Simulation summary

r²SCAN + spin-orbit coupling gives YFe5B2 (space group Immm) a spin magnetisation of 1.31 T.
DFT (r2SCAN) gives Sr2Au3Sn (space group Pmm2) an interband ε2 (0.5 eV) of 22, an interband ε2 (0.75 eV) of 23, an interband ε2 (1 eV) of 27, an interband ε2 (1.25 eV) of 25, an interband ε2 (1.5 eV) of 18 and an interband ε2 (2 eV) of 11.